Calculated properties

Crystal  Space group  Case  Method  Remark  Result
Ca3PbCu4As4F4  No. 107  -  MS-PBEl  -  density of states within about 0.4 eV of the Fermi level 0.374 states/eV per atom
magnesium yttrium scandium carbide MgY2ScC  No. 123  neutral Va_{Mg} center, cell size N_atoms = 40  r²SCAN+SOC  -  density of states within about 0.4 eV of the Fermi level 0.742 states/eV per atom
TaPt4 intermetallic  No. 12  neutral N_{i} center, cell size N_atoms = 30  HSE06  -  density of states within about 0.4 eV of the Fermi level 0.606 states/eV per atom
Co13Ni3  Amm2  neutral Co vacancy (site 4 of 7), 32-atom cell  PBEsol  -  density of states within about 0.4 eV of the Fermi level 0.996 states/eV per atom; spin polarisation near the Fermi level -58.14 %; net spin moment of the cell 44.65 μB; largest spin moment on one atom 1.721 μB
magnesium platinum germanide Mg3Pt12Ge  No. 123  neutral Va_{Pt} center (site 3 of 5), cell size N_atoms = 32  r2SCAN  -  density of states within about 0.4 eV of the Fermi level 0.641 states/eV per atom
Co2Pt3Cu7 intermetallic  No. 65  -  PBEsol  -  density of states within about 0.4 eV of the Fermi level 0.828 states/eV per atom; spin polarisation near the Fermi level -48.79 %; largest spin moment on one atom 1.632 μB; energy of mixing from Co5Cu7 and Pt5Cu7 in the Cmmm structure -19.25 meV/atom
Ti7BiGa4N4  P-3m1  far pair  OFR2  -  density of states within about 0.4 eV of the Fermi level 0.473 states/eV per atom
Sc4AsTe3  Cmmm  -  PBEsol  -  density of states within about 0.4 eV of the Fermi level 0.553 states/eV per atom
IrIn3 intermetallic  No. 136  Ge_{In} center (8-fold site), sublattice concentration 1/24  r²SCAN+SOC  -  density of states within about 0.4 eV of the Fermi level 0.319 states/eV per atom
In2SnGeTe4  No. 10  -  HISS  -  density of states within about 0.4 eV of the Fermi level 0.334 states/eV per atom
scandium telluride Sc2Te  No. 129  -  LDA  -  density of states within about 0.4 eV of the Fermi level 1.044 states/eV per atom
Hf4IrAu intermetallic  No. 123  In_{Au} center, doped with 25% indium  rMS-RPBEl  -  density of states within about 0.4 eV of the Fermi level 0.586 states/eV per atom
lanthanum gold silicide LaAuSi  No. 186  -  PBEsol  -  density of states within about 0.4 eV of the Fermi level 0.565 states/eV per atom
TiAgAl2 intermetallic  No. 99  neutral Va_{Al} center (next to 4 Ag and 8 Al), cell size N_atoms = 32  PBEsol  -  density of states within about 0.4 eV of the Fermi level 0.576 states/eV per atom
ordered WGe0.5Si1.5  No. 11  neutral Va_{W} center (next to 2 Ge and 8 Si), cell size N_atoms = 24  r²SCAN+SOC  -  density of states within about 0.4 eV of the Fermi level 0.144 states/eV per atom
MgCe2Si2  P4/mbm  Ca substituting for Mg, 1 in 6  PBEsol  -  density of states within about 0.4 eV of the Fermi level 3.370 states/eV per atom; net spin moment of the cell 6.766 μB; largest spin moment on one atom 0.509 μB
AlB3P2As2  P3m1  -  TPSS  -  density of states within about 0.4 eV of the Fermi level 0.147 states/eV per atom
titanium aluminum nitride TiAl3N4  No. 139  neutral Al_{Ti} center, cell size N_atoms = 40  TPSS  -  density of states within about 0.4 eV of the Fermi level 0.233 states/eV per atom
SrMgPdAg intermetallic  No. 160  Cu_{Pd} center, sublattice concentration 1/8  r2SCAN  -  density of states within about 0.4 eV of the Fermi level 0.381 states/eV per atom
Y3Zn intermetallic  No. 123  neutral Va_{Y} center (4-fold site), cell size N_atoms = 32  PBEsol  -  density of states within about 0.4 eV of the Fermi level 1.251 states/eV per atom
lanthanum platinum silicide La3Pt2Si4  No. 12  -  r²SCAN+SOC  -  density of states within about 0.4 eV of the Fermi level 0.533 states/eV per atom
zirconium tantalum molybdenum sulfide ZrTaMo2S8  No. 25  Bi_{Mo} center (site 1 of 2), sublattice concentration 1/4  rev-vdW-DF2  -  density of states within about 0.4 eV of the Fermi level 0.498 states/eV per atom
Rh2In2Sn intermetallic  No. 127  Ge_{Sn} center, sublattice concentration 1/6  BEEF-vdW  -  density of states within about 0.4 eV of the Fermi level 0.484 states/eV per atom
silver nickel telluride AgNiTe2  No. 166  Mg_{Ag} center, sublattice concentration 1/7  PBEsol  -  density of states within about 0.4 eV of the Fermi level 0.558 states/eV per atom
Mg15Bi intermetallic  No. 187  Mn_{Mg} center (site 2 of 5), sublattice concentration 1/30  PBEsol  -  density of states within about 0.4 eV of the Fermi level 0.467 states/eV per atom; spin polarisation near the Fermi level -8.26 %; net spin moment of the cell 3.338 μB; largest spin moment on one atom 3.627 μB
Y2CoAl intermetallic  No. 123  Zn_{Al} center, sublattice concentration 1/8  HSE06  -  density of states within about 0.4 eV of the Fermi level 0.416 states/eV per atom; spin polarisation near the Fermi level 18.44 %; largest spin moment on one atom 1.782 μB
palladium selenide Pd3Se4  No. 166  neutral Va_{Se} center (site 2 of 2), cell size N_atoms = 28  r²SCAN+rVV10  -  density of states within about 0.4 eV of the Fermi level 0.360 states/eV per atom
yttrium zirconium nitride Y5Zr3N8  No. 166  neutral Va_{Y} center (site 1 of 3), cell size N_atoms = 32  r2SCAN  -  density of states within about 0.4 eV of the Fermi level 0.134 states/eV per atom
TiIrCo2 intermetallic  No. 123  neutral Co_{Ir} center, cell size N_atoms = 32  PBEsol  -  density of states within about 0.4 eV of the Fermi level 1.211 states/eV per atom; spin polarisation near the Fermi level -2.04 %; net spin moment of the cell 0.811 μB; largest spin moment on one atom 0.208 μB
InAlBSb3  No. 44  -  r²SCAN+SOC  -  density of states within about 0.4 eV of the Fermi level 0.080 states/eV per atom
HfNb11 intermetallic  No. 12  neutral Va_{Nb} center (site 5 of 5), cell size N_atoms = 36  r2SCAN  -  density of states within about 0.4 eV of the Fermi level 1.325 states/eV per atom
zirconium tantalum carbide ZrTa3C4  No. 47  neutral Va_{Ta} center (site 1 of 2), cell size N_atoms = 32  HSE06  doubtful  density of states within about 0.4 eV of the Fermi level 0.201 states/eV per atom